Computed values

HSE06 run on Sn3P4 in R-3m, #166 finished: calculated band gap with spin-orbit coupling = 0.00 eV
r2SCAN run on Ni5Al3Si2 in Cmcm finished: width of hyperbolic range = 0.00 eV, mean interband ε2 from 800 to 2500 nm = 29
r2SCAN run on Mo4UCaO16 in P2/c, #13 finished: shear modulus = 37.4 GPa, Young's modulus = 97.6 GPa, Poisson ratio = 0.30, density = 4.84 g/cm³, hydrostatic bulk modulus = 77.2 GPa, universal anisotropy index = 2.1
r2SCAN run on GaIr4Ca2Ge3 in P-4m2, #115 finished: shear modulus = 46.2 GPa, Young's modulus = 126 GPa, Poisson ratio = 0.36, density = 10.5 g/cm³, hydrostatic bulk modulus = 147 GPa, universal anisotropy index = 0.16
r2SCAN run on SnZnNi4 in C2/m, #12 finished: interband ε2 (3 eV) = 8.8, interband ε2 (5 eV) = 9.8
r2SCAN+rVV10 shifted to the HSE06 gap run on NpAg2Ba2S5 in C2/m, #12 finished: refractive index at 589 nm (at 5° from a) = 2.63, refractive index at 589 nm (along b) = 2.71, refractive index at 589 nm (nearly perpendicular to the ab plane) = 2.79
r2SCAN run on AlGaPd2 in P21, #4 finished: unscreened plasma energy of free electrons = 4.38 eV, least unscreened plasma energy over polarisations = 4.28 eV, lowest plasmon = 17.73 eV, sunlight absorbed by an opaque piece = 43 %, daylight through a 10 nm film = 22 %, width of hyperbolic range = 0.00 eV
r2SCAN+rVV10 run on Sn2SrBaSb in Imm2, #44 finished: absorption of a small sphere in water (400 to 700 nm) = 14 μm²/μm³, absorption of a small sphere in water (700 to 1350 nm) = 6.2 μm²/μm³